When gaseous Ru(CO)2(tBu-dad) (name: dicarbonyl(1,4-di-tert-butyl-1,4-diazabutadiene)ruthenium) is calculated with B2GP-PLYP-D3(BJ)//ωB97X-D3(BJ) (remark: the singlet is spin-contaminated, so the true gap is probably about twice this; a ground state's spin is unsure), the ΔE_elec(singlet − triplet) is 0.04 eV.
We ran LAK on r2SCAN geometries on a Ga atom (bonded to 4 O; 3.65 Å from the defect) at interstitial H (charge +1; as a hydroxyl; nearest metals Ga at 2.4 Å, Ga at 2.5 Å, Ga at 2.6 Å, Ga at 3.0 Å and Ga at 3.4 Å) in amorphous indium gallium oxide with an atomic In:Ga ratio of 1:5 (remark: such values missed their lab check; a learned potential made the glass; the sign means little, as η is near 1) and found that its ⁷¹Ga NMR quadrupolar coupling parameter C_Q is -10.6 MHz.
We ran LDA on r2SCAN+rVV10 geometries on the short-circuited Ru(0001)/Pca2_1-Hf0.5Zr0.5O2(111)/Ru(0001) heterostructure (6 cation planes thick, ordered alloy, hcp Ru strained to fit the film, abrupt single-domain model, polarization counted from cubic fluorite, with In in place of all the outermost cations and 1/2 O removed for each outermost cation at its top interface) (remark: not checked against measurements; such voltages were far off in lab checks, mostly with the wrong sign) and found that its built-in voltage Vbi (top minus bottom electron barrier, D = 0) is 0.76 V.
We ran PBEsol on rescaled r2SCAN geometries on interstitial F in V2N [P-31m] (most stable site, F next to 6 V and 8 N, F taken from HF with release of H2) (remark: not checked against measurements) and found that its solution energy without ZPE correction is 2.73 eV and its dissolution energy with r2SCAN zero-point correction is 2.67 eV.
We ran optB88-vdW//rev-vdW-DF2 on CH2NH* dissociation to CHNH* + H* on the RuAl(110) surface exposing both Al and Ru (remark: the same calculation in rev-vdW-DF2 missed its lab check) and found that its reaction barrier measured from the adsorbed reactant is 0.05 eV and its energy of the activated complex relative to the reactant in the gas phase is -1.75 eV.
We ran HSE06 on r2SCAN+rVV10 geometries on Mg/Ge co-substituted wurtzite AlN with cation-site fractions of 8.33% Mg and 8.33% Ge (stress-free, one quasi-random Al40Mg4Ge4N48 cell, lowest unconstrained path found for polarization reversal in 48 formula units) (remark: not checked against measurements) and found that its transition-state energy for polarization switching, relative to the initial polar state is 85.1 meV per formula unit.
When an In atom (neighbours O at 2.08, 2.08, 2.10, 2.18 and 2.26 Å; nearest metal Ga at 3.13 Å; 5.1 Å from the defect) at an O vacancy holding one H (charge 0; as H on metal; the missing O was bonded to 3 In and 1 Zn; nearest metals In at 1.9 Å, In at 2.4 Å, Zn at 2.5 Å, In at 2.6 Å and Zn at 3.6 Å) in amorphous oxide with a metal composition of In:Ga:Zn = 4:2:3 is calculated with HSE06 on r2SCAN geometries (remark: a learned potential made the glass; it may ionize in a larger cell; this form is never the stable one in HSE06), the s-orbital spin population in the atom's PAW sphere is 0.005 electrons, the p-electron spin moment of the atom within its PAW sphere is 0.002 electrons and the atomic d spin population ρd within the PAW radius is 0.000 electrons.
When an ordered monolayer of the carboxylic acid C12H24O3 (R-COOH → RCOO* + ½ H2, R = 11-hydroxyundecyl) on bare NiAl(110) surface is calculated with optB88-vdW on rev-vdW-DF2 geometries (remark: this kind of calculation missed its lab check), the preferred areal density based on per-molecule energy (3.46 versus 4.33) is 4.33 molecules/nm².
We ran r²SCAN on a Ga atom (bonded to 4 O; 3.22 Å from the defect) at interstitial H (charge -1; as a hydroxyl; nearest metals Zn at 2.4 Å, Zn at 2.6 Å, Ga at 2.7 Å, In at 2.7 Å and In at 3.0 Å) in amorphous In-Ga-Zn oxide (In:Ga:Zn = 3:2:1) (remark: not checked against measurements; a learned potential made the glass; metals trap two of the electrons, and in HSE06 such forms are almost never as stable as charge +1; includes a lasting rearrangement of the glass; without the cell's charged background, about 0.2 eV higher per unit of positive charge; with the core hole its sign may differ) and found that its Ga 1s binding energy shift in the initial-state approximation, relative to the Ga mean in the pristine film is 0.25 eV and its initial-state chemical shift of the Ga 1s XPS binding energy from the same atom's defect-free value is -0.20 eV.
We ran HSE06-D3//r2SCAN+rVV10 on MoCl5 on fluorinated r-TiO2(110) with terminal and bridging F densities of 5.2 and 5.2 nm⁻² (coverage 0.87 per nm², intact) (remark: not checked against measurements; the program warned about an electronic state; the gap nearly closes, so it's sensitive to the cell and method; depends on the slab's thickness; the surface is metastable, as it has a lower form) and found that its adsorption energy (negative if bound) is -0.61 eV.
We ran TASK on r2SCAN geometries on S-doped AlN (P63mc, 6.25% of N sites substituted, 3.0×10²¹ cm⁻³) (periodic array of neutral dopants, at the undoped r2SCAN lattice, no spin-orbit coupling) (remark: not checked against measurements) and found that its total magnetization per dopant atom is 1 Bohr magnetons, its S local moment is 0.00 Bohr magnetons and its magnetic moment on the ligands of S is 0.25 Bohr magnetons.
We ran HSE06 on interstitial H near the interface of SiO2 on Ge(001) (5.6 Å into the amorphous SiO2 from interface 2, bonded to 1 O at charge +1, bonded to 1 Si at charge -1) (remark: one site in one model) and found that its spin-only total magnetic moment of the supercell, charge state 0 is 1 Bohr magnetons, its partial charge of the hydrogen atom from intrinsic atomic orbitals, charge state 0 is 0.00 e and its largest atomic Hirshfeld spin population, on H, charge state 0 is 0.72 Bohr magnetons.
When an ordered monolayer of the thiol C12H26S (R-SH → RS* + H*, R = dodecyl, H* on a surface anion) on bare RuO2(110) surface is calculated with BEEF-vdW on rev-vdW-DF2 geometries (remark: not checked against measurements; r2SCAN+rVV10's magnetism here may be an artefact; a small difference, which magnifies errors; at one density or more, without spin, though the layer may be magnetic), the differential reaction energy per molecule from 2.55 to 3.40 molecules/nm² (negative = favorable) is -1.8 eV.
We ran HSE06 on r2SCAN+rVV10 geometries on polar orthorhombic (Pca21) Hf0.5Zr0.5O2 with Mg on 6.25% of the cation sites and Nb on 12.5% of the cation sites (stress-free, one quasi-random Hf13Zr13Nb4Mg2O64 cell) (remark: not checked against measurements) and found that its theoretical energy band gap (counting any defect levels) is 4.4 eV.
We ran ωB97X-D3(BJ) on the gas-phase reaction PtCl2(CO)2 + CH3SH → Pt(CH3S)Cl(CO)2 + HCl and found that its Pt–S internuclear separation for the new bond in the first-listed product is 2.30 Å, its Pt–S Mayer bond order in the first product (new bond) is 0.94, its q_Pt (Hirshfeld, product 1) is 0.28 e, its H–Cl internuclear separation for the new bond in the second-listed product is 1.28 Å and its Mayer bond order between the newly bonded H and Cl atoms in the second product is 0.99.
We ran transition-state theory on HSE06-D3(BJ)//r2SCAN+rVV10 with a ωB97M-V cluster correction on the etch step (*O)3Si(NH2) + H2O(g) → (*O)3Si(OH) + NH3(g) (H2O replacing NH2) on α-cristobalite SiO2(101) with a surface NH2 density of 4.9 nm⁻² (1.63 nm² cell) (remark: r2SCAN+rVV10 missed its lab check on barriers; the surface is metastable, as it has a lower form) and found that its log10 of the reaction rate per free site in s⁻¹ from the gas phase at 1 Torr and 25 °C is -15.3, its log10 of the reaction rate per free site in s⁻¹ from the gas phase at 1 Torr and 250 °C is -8.0, its log10 of the reaction rate per free site in s⁻¹ from the gas phase at 1 Torr and 600 °C is -4.1, its log10(k/s⁻¹) for barrier crossing from the adsorbed state at 25 °C is -12.9, its log10(k/s⁻¹) for barrier crossing from the adsorbed state at 250 °C is -2.4 and its log10(k/s⁻¹) for barrier crossing from the adsorbed state at 600 °C is 3.2.
We ran PBEsol on r2SCAN+rVV10 geometries on a free-standing (101) film of 6 cation layers cut from tetragonal (P42/nmc) ZrO2 (indexed on a 3.6 × 3.6 × 5.2 Å cell, bare, doped with 1 Ce for Zr per 45 Å² cell, dopants in the middle layers) (remark: not checked against measurements) and found that its solution energy per Ce, taking up fluorite CeO2 and giving off monoclinic ZrO2 is 0.285 eV per Ce and its doping-induced change in vacuum-level offset (absolute value) is 0.01 eV.
When the band of the Si-C stretch of CH3 bonded to Si (mixed with the rock of CH3 bonded to Si; 3 modes per cell) at the reacting site after the step N-H* + SiMe3(NMe2) → N-SiMe3* + HNMe2 on β-Si3N4(10-10) surface terminated with 4.5 NH2 and 4.5 NH per nm² (1.3 nm² cell) is calculated with GGA-PBEsol (remark: not checked against measurements; the product may have lower forms), the IR intensity per cell with the field normal to the surface is 3.0 km/mol.
When the point defect O(i) in hexagonal titanium silicocarbide [P63/mmc] (most stable site, O takes a site of C and pushes that atom out, O next to 6 Ti, host C displaced off the lattice sites) is calculated with r²SCAN, the lowest of the three local vibrational mode energies of O (host atoms fixed) is 50 meV, the ħω_2 of O in the frozen host (ω1 ≤ ω2 ≤ ω3) is 54 meV and the ħω_max of the three O modes (fixed host) is 55 meV.
When C on N's site next to N on O's site in Si2N2O [Cmc21] (charge +1, spin 1/2, about C1 symmetry) is calculated with HSE06, the total spin population on the C atoms is 0.28 electrons, the total spin population on the N atoms is 0.57 electrons, the total spin population on the O atoms is 0.01 electrons and the total spin population on the Si atoms is 0.14 electrons.
We ran PBEsol on r2SCAN geometries on the point defect Ag(Al) in cubic AlSc [Pm-3m] (rich limits set by the pure elements or spontaneous vacancies, ignoring other compounds) (remark: not checked against measurements) and found that its heat of solution of bulk silver at the Sc-rich limit is -0.56 eV and its heat of solution of bulk silver at the Al-rich limit is 0.38 eV.
We ran transition-state theory on RPBE with r2SCAN+rVV10's prefactor on a single W adatom on Ru(0001) with Ti in a quarter of its top layer (remark: not checked against measurements; the added element's arrangement is assumed) and found that its hopping rate per path in the easiest direction at 25 °C is 1.1e-16 s⁻¹, its hopping rate per path in the easiest direction at 100 °C is 5.7e-11 s⁻¹, its hopping rate per path in the easiest direction at 250 °C is 0.00019 s⁻¹ and its hopping rate per path in the easiest direction at 400 °C is 0.78 s⁻¹.
When the reaction GeH4(g) → GeH3* + H* (dissociative adsorption) at two top atoms that face each other across a trough (bare Si and bare Si) on otherwise hydrogen-terminated Si(110) surface (1.25 nm² cell) is calculated with transition-state theory on rev-vdW-DF2//r2SCAN+rVV10 (remark: r2SCAN+rVV10 missed its lab check on barriers; a barrierless path may exist; the saddle may be that of another motion), the log10 of the reaction rate per free site in s⁻¹ from the gas at 1 Torr and 400 °C is 4.2, the log10 of the reaction rate per free site in s⁻¹ from the gas at 1 Torr and 600 °C is 3.9, the log10 of the reaction rate per free site in s⁻¹ from the gas at 1 Torr and 800 °C is 3.7 and the log10 of the reaction rate per free site in s⁻¹ from the gas at 1 Torr and 1000 °C is 3.6.
When Mg(Hf)–Si(Hf) in o-hafnia [Pca21] (charge -1, spin 1/2, about C1 symmetry, nucleus: O with 1 Si at 1.89 Å and 2 Hf at 2.09 to 2.21 Å, 2.19 Å from the atom with the most spin) is calculated with r2SCAN on HSE06 geometries (remark: this charge is never the stable one; the electron may be partly the host's own), the nuclear quadrupole coupling constant of ¹⁷O is -3.18 MHz and the spin-up minus spin-down electron count in the atom's Voronoi cell is 0.261 electrons.
When Ni(CO)3(ads) → Ni(CO)2(ads) + CO(ads) on Ni2Al3(10-11) with Al termination is calculated with RPBE//rev-vdW-DF2 (remark: a bond is so stretched that an adsorbate may be little more than its pieces), the reaction barrier measured from the adsorbed reactant is 0.19 eV.
When the Sb primary knock-on atom (PKA) in cubic gallium antimonide [F-43m] (bonded to 4 Ga, 144-atom cell at 0 K, kicked along [0.17 -1 0.01], 48° from pointing at a bonded neighbour, on a line that passes 1.8 Å from the Ga atom 4.8 Å ahead) is calculated with r2SCAN molecular dynamics (remark: not checked against measurements; from the kinematics of one head-on collision with a free atom), the kinematic threshold energy Eth of incident H ions for any lasting lattice damage is 461 eV, the kinematic threshold energy Eth of incident He ions for any lasting lattice damage is 122 eV, the kinematic threshold energy Eth of incident B ions for any lasting lattice damage is 50.1 eV, the kinematic threshold energy Eth of incident F ions for any lasting lattice damage is 32.1 eV, the kinematic threshold energy Eth of incident Ar ions for any lasting lattice damage is 20.2 eV and the kinematic threshold energy Eth of incident As ions for any lasting lattice damage is 15.9 eV.
When one NH3 molecule in glassy TiSi2O6 (at one cell's lowest site, centred 2.42 Å from the nearest atom of the undisturbed glass, closest contact H to O 2.17 Å, at rest) is calculated with r2SCAN+rVV10 (remark: a learned potential made the glass; bonds of the glass change), the highest harmonic vibrational wavenumber of the guest in the rigid glass is 3520 1/cm, the 2nd highest harmonic normal-mode frequency of the gas species with the glass network fixed is 3500 1/cm, the 3rd highest harmonic vibrational wavenumber of the guest in the rigid glass is 3390 1/cm, the 4th highest harmonic vibrational wavenumber of the guest in the rigid glass is 1630 1/cm, the 5th highest harmonic vibrational wavenumber of the guest in the rigid glass is 1610 1/cm and the 6th highest harmonic vibrational wavenumber of the guest in the rigid glass is 1230 1/cm.
We ran transition-state theory with Eckart tunneling on PW6B95-D3(BJ)//ωB97X-D3(BJ) on the protolytic ligand substitution of Al(CH3)2Cl(g) with CH3C(O)OH(g) that produces Al(CH3C(O)O)(CH3)2(g) and releases HCl(g) (remark: the same calculation in ωB97M-V missed its lab check on rates; overstated, as the saddle lies below the reactants) and found that its log10 of the bimolecular rate constant in cm³/(molecule·s) at 100 °C (high-pressure limit) is -12.3, its log10 of the bimolecular rate constant in cm³/(molecule·s) at 200 °C (high-pressure limit) is -12.8, its log10 of the bimolecular rate constant in cm³/(molecule·s) at 300 °C (high-pressure limit) is -13.0 and its log10 of the bimolecular rate constant in cm³/(molecule·s) at 400 °C (high-pressure limit) is -13.2.
When cubic niobium mononitride [Fm-3m] (under a constant hydrostatic tension of 2 GPa, in tension along [100], other stresses relaxed, stress and strain counted from the hydrostatic state) is calculated with r²SCAN (remark: in r2SCAN the structure is unstable, or nearly so, even before it's strained), the true tensile stress at 1% strain is 5.85 GPa, the true tensile stress at 2.5% strain is 12.9 GPa, the true tensile stress at 5% strain is 21.3 GPa, the true tensile stress at 7.5% strain is 25.7 GPa, the true tensile stress at 10% strain is 28.3 GPa and the true tensile stress at 12.5% strain is 28.8 GPa.
When the aqueous cleavage of the Si-O bond of SiH3-OH by OH⁻ (3 further explicit waters, etchant at 1 mol/L, associative path) is calculated with DLPNO-CCSD(T)/CBS//B3LYP-D4 plus ωB97M-V/SMD solvation (remark: this method missed its lab check), the Gibbs energy of activation at 25 °C taken as the largest increase from the reactants or any preceding minimum is 55.4 kJ mol⁻¹ and the log10(k_Eyring/s⁻¹) per bond at 25 °C with 1 mol/L etchant is 3.1.
When N_O near the a-SiO2/a-InGaZnO4 interface (0.8 Å into the amorphous InGaZnO4 from interface 1, at a site bonded to 1 Ga + 1 In + 1 Si, Fermi level at the VBM of amorphous InGaZnO4, against N2 molecules and O2 molecules) is calculated with r²SCAN (remark: one site in one model; not checked against measurements), the E_f (q = 0) is 4.52 eV and the E_f (q = -1) is 5.90 eV.
When an In atom (with a share of the trapped electrons; neighbours O at 2.17, 2.25, 2.26 and 2.42 Å; nearest metal Zn at 2.65 Å; 3.68 Å from the defect) at an O vacancy holding one H (charge -1; as H on metal; the missing O was bonded to 3 In and 1 Zn; nearest metals In at 2.0 Å, In at 2.1 Å, Zn at 2.4 Å, Zn at 3.2 Å and Zn at 3.2 Å) in amorphous oxide with a metal composition of In:Ga:Zn = 2:1:3 is calculated with HSE06 on r2SCAN geometries (remark: such values missed their lab check, which had only other elements; a learned potential made the glass; it may ionize in a larger cell; metals trap two of the electrons, and in HSE06 such forms are almost never as stable as charge +1; includes a lasting rearrangement of the glass), the ¹¹⁵In C_Q is -295 MHz and the ηQ is 0.63.